Calculated properties

Crystal; Space group; lab value; Method; Result
LiMoIr8 intermetallic; P4/m; -; DFT (r2SCAN); "density ρ 19.32 g/cm³; atomization energy per atom 6.55 eV atom⁻¹; DOS at EF 0.692 per eV per atom"
Ra2Ca2Hg intermetallic; Immm; -; r2SCAN+rVV10; "density ρ 5.27 g/cm³; atomization energy per atom 1.87 eV atom⁻¹"
Li5MgGaAl; R3m; -; DFT (r2SCAN); "density ρ 1.89 g/cm³; decomposition energy ΔEd (compound minus competing phases) 30 meV/atom; atomization energy per atom 2.17 eV atom⁻¹; DOS at EF 0.33 per eV per atom"
TiPdSb (titanium palladium antimonide); F-43m; -; DFT (r2SCAN); "density ρ 7.60 g/cm³; decomposition energy ΔEd (compound minus competing phases) 82 meV/atom; atomization energy per atom 4.34 eV atom⁻¹; DOS at EF 0.74 per eV per atom"
BaSr2 intermetallic; Immm; -; DFT (r2SCAN); "density ρ 2.88 g/cm³; atomization energy per atom 1.86 eV atom⁻¹; DOS at EF 1.01 per eV per atom"
Ba3B2Se6; R-3c; -; r2SCAN+rVV10; "density ρ 4.64 g/cm³; decomposition energy ΔEd (compound minus competing phases) 35 meV/atom; atomization energy per atom 4.64 eV atom⁻¹"
β-GaS; P63/mmc; density 3.86 g/cm³ (hexagonal (lamellar)); r2SCAN+rVV10; "density ρ 3.91 g/cm³; decomposition energy ΔEd (compound minus competing phases) -92 meV/atom; atomization energy per atom 3.83 eV atom⁻¹"
CsO3; C2/m; -; DFT (r2SCAN); "density ρ 3.66 g/cm³; atomization energy per atom 2.88 eV atom⁻¹"